First-principles data

With DFT (PBEsol), we obtain for boron incorporated on the carbon sublattice in HgMnC$_4$N$_4$Se$_4$ in I$\bar{4}$ (substitution level 1/8) a calculated widest band gap in the vicinity of the Fermi level of 0.907 eV and a calculated ε(lowest unoccupied) − ε(highest occupied) of 0.907 eV.